InSb$_{2}$Se, nanosheet, two layers, turned 180°, Sb over Se | optB86b-vdW (remark: doubtful) | work function: 5.30 eV